First-principles data

BAs (space group F-43m), interstitial He at the coherent twin boundary on (111), a rotation twin, charge 0 by r²SCAN (VASP) (remark: not checked against measurements) -> segregation energy (on the lowest site in the fault, negative if bound) -0.426 eV
Cu_Al in NiAl(100) (Al-terminated, top-plane site) by rev-vdW-DF2 (remark: this method missed its lab check on pure metals) -> segregation energy (from the like site 5.7 Å deep, negative if this site is favored) -0.83 eV